DFT results

According to r²SCAN, TiMnRuSb (space group F-43m) has an electron DOS effective mass of 1.3 m₀, an effective density of states in the conduction band at 300 K of 3.5e+19 cm⁻³, an energy distance from the lowest conduction band to the next of 0.30 eV, a hole effective mass of 0.45 m₀, a valence band DOS mass of 0.91 m₀ and an effective density of states at the valence band edge at 300 K of 2.2e+19 cm⁻³.
According to r²SCAN, hexagonal LaNiCu (space group P-6m2) has a DOS at the Fermi level of 0.65 per eV per atom.
At the r²SCAN level, rhombohedral BaCu<sub>2</sub>Zn (space group R-3m) shows a 11 component of the elastic stiffness tensor in Voigt notation of 108 GPa, a 12 component of the elastic stiffness tensor in Voigt notation of 46.7 GPa, a 13 component of the elastic stiffness tensor in Voigt notation of 23.7 GPa, a 33 component of the elastic stiffness tensor in Voigt notation of 77.5 GPa, a 44 component of the elastic stiffness tensor in Voigt notation of 8.2 GPa and a 14 component of the elastic stiffness tensor in Voigt notation of -0.2 GPa.
At the r²SCAN level, Ca2LaRh (space group Cmcm) shows a 11 component of the elastic stiffness tensor in Voigt notation of 71.5 GPa, a 12 component of the elastic stiffness tensor in Voigt notation of 18.1 GPa, a 13 component of the elastic stiffness tensor in Voigt notation of 20.7 GPa, a 22 component of the elastic stiffness tensor in Voigt notation of 40.5 GPa, a 23 component of the elastic stiffness tensor in Voigt notation of 11.9 GPa and a 33 component of the elastic stiffness tensor in Voigt notation of 45.7 GPa.